DFT results

Formula & Symmetry & Method & AFM ordering temperature (TN) [K] & Magnetic transition temperature from mean-field theory (MFT) [K] & Asymptotic Curie temperature [K] & Width of the magnon spectrum [meV] \\
\hline
Na3BaEu2BiSb2 & Amm2 & r²SCAN+U & 19 & 26 & -21 & 2.2 \\